Computed values

La3ScGa2Te9 [P31m]
functional: r2SCAN meta-GGA
remark: doubtful: it includes the strain energy of another functional's geometry
energy of mixing from LaScTe3 and LaGaTe3 in the P3m1 structure: 1.154 meV/atom

L11 CuNi, (10-10) face, film 5.0 angstroms in thickness
functional: DFT (PBEsol)
remark: doubtful
net magnetic moment: 0.18 μB/atom

C2SiTi [R3m, rhombohedral], (11-20) face, film 9.5 angstroms in thickness
functional: HSE06 hybrid DFT
calculated band gap: 1.55 eV

Sr2ZrSnO6 [P4/mbm]
functional: SevenNet-0 (machine-learned potential)
formation energy: -2.77 eV/atom